When MnCrVS4 (Cm) is calculated with r2SCAN, the d ln M/d ln V is 0.48 and the bulk modulus (K) is 75.4 GPa.